{"compound": "TaW2Mo(010) surface", "space_group": "Cmm2", "system": "11.3-Å-thick slab", "method": "EAM (force field)", "surface energy [J/m2]": 2.3}